DFT results

Compound & Symmetry & Method & Remark & B/G ratio & Longitudinal speed of sound [km s⁻¹] & Shear sound velocity [km s⁻¹] & Mean sound velocity v_m [km s⁻¹] & Debye temperature θ_D [K] & κ_ph,min [W/m·K] \\
\hline
trigonal manganese(II) antimonate & P321, No. 150 & r2SCAN+U & - & 2.24 & 6.44 & 3.41 & 3.81 & 497 & 1.4 \\
orthorhombic YMoRu & Imma, No. 74 & DFT-r2SCAN & metallic, and in good metals electrons carry most of the heat & 4.31 & 5.02 & 2.12 & 2.39 & 269 & 0.73 \\